Calculated properties

ordered Sr0.75Ca0.25Si2 [R32, No. 155] by GGA-PBEsol => V/N 22.6 Å^3/atom
Cu3In2AlO6 [C2/m, No. 12], uniaxial [001] strain of +4.5% by PET-MAD-S 1.6 (machine-learned potential) => V/N 12.4 Å^3/atom